First-principles data

hydroxylated monoclinic HfO2(-111), with 2.3 terminal OH and 2.3 bridging OH per nm², reaction O-H* + SnI4 → O-SnI3* + HI (first ligand exchange), 1.31 nm² cell by HSE06-D3(BJ)//r²SCAN+rVV10 → calculated thin-slab band gap with surface states for the starting surface 5.93 eV, E_HOMO (slab, vs. vacuum, before reaction) -7.75 eV, E_LUMO − E_vac of the slab before reaction -1.82 eV, calculated thin-slab band gap with surface states for the product surface after any gaseous product has desorbed 3.40 eV, highest occupied level of the slab relative to the vacuum level after the reaction and removal of any gaseous product -7.21 eV, energy of the slab's lowest unoccupied state relative to the vacuum level after reaction and removal of any gas-phase product -3.81 eV
amorphous InZnO_x (In/Zn = 5/1), In atom (bonded to 6 O; to 5 O without the defect; 2.88 Å from the defect) at interstitial H (charge -1; as a hydroxyl; nearest metals Zn at 2.4 Å, In at 2.6 Å, In at 2.6 Å, In at 2.7 Å and In at 2.9 Å) by LAK on r²SCAN geometries (remark: such values missed their lab check, which had only other elements; a learned potential made the glass; metals trap two of the electrons, and in HSE06 such forms are almost never as stable as charge +1; includes a lasting rearrangement of the glass) → ¹¹⁵In quadrupole coupling C_Q (eQV_zz/h) 153 MHz